Simulation summary

r2SCAN meta-GGA predicts that the (100) surface of Rb2KTcO4 [I-4] (9.5 Å film) has an E_surf of 0.39 J/m^2.